crystal	system	functional	remark	log10(equilibrium coverage) of the molecularly adsorbed species at 250 °C, as a fraction of sites and with reactions neglected
a-SiO2 with a surface OH coverage of 4.1 per nm²	3-hexyne adsorbed, cell footprint 1.45 nm², gas pressure set to 10 Pa	transition-state theory on optB88-vdW//r2SCAN+rVV10	not checked against measurements; one patch of a glass that a learned potential made; the slab has a lower form	-3.4